When the gas-phase proton-transfer reaction TaF$_5$ + CH$_3$CH$_2$OH → Ta(CH$_3$CH$_2$O)F$_4$ + HF is calculated with ωB97X-D3(BJ), the Ta-F distance (reacting bond in the first reactant) is 1.85 Å, the Ta-F Mayer bond order (reacting bond in the first reactant) is 1.07, the Hirshfeld charge on the Ta in the first reactant is 1.04 e, the H-O distance (reacting bond in the second reactant) is 0.96 Å and the H-O Mayer bond order (reacting bond in the second reactant) is 0.98.
We ran ωB97X-D3(BJ) on the reactant adduct in the vapor-phase ligand-exchange step Ta(C$_2$H$_5$)F$_4$ + Zn(C$_2$H$_5$)$_2$ → Ta(C$_2$H$_5$)$_2$F$_3$ + Zn(C$_2$H$_5$)F (singlet) and found that its Ta-F distance (bond that the reaction breaks) is 1.91 Å, its Ta-F Mayer bond order (bond that the reaction breaks) is 0.89, its Zn-C distance (bond that the reaction breaks) is 2.02 Å, its Zn-C Mayer bond order (bond that the reaction breaks) is 0.77, its Ta-C distance (bond that the reaction forms) is 2.72 Å and its Ta-C Mayer bond order (bond that the reaction forms) is 0.22.
We ran ωB97X-D3(BJ) on the gas-phase reaction between TaF$_5$ and SiHCl yielding the insertion product Ta(SiHClF)F$_4$ and found that its Ta-F distance (reacting bond in the first reactant) is 1.85 Å, its Ta-F Mayer bond order (reacting bond in the first reactant) is 1.07 and its Hirshfeld charge on the Ta in the first reactant is 1.04 e.
We ran ωB97X-D3(BJ) on the TaF$_5$ + HBr → TaBrF$_4$ + HF protolysis transition state in the gas phase (singlet path) and found that its Ta-F distance (breaking bond) is 2.06 Å, its Ta-F Mayer bond order (breaking bond) is 0.58, its H-Br distance (breaking bond) is 1.64 Å, its H-Br Mayer bond order (breaking bond) is 0.57, its Ta-Br distance (forming bond) is 2.72 Å and its Ta-Br Mayer bond order (forming bond) is 0.54.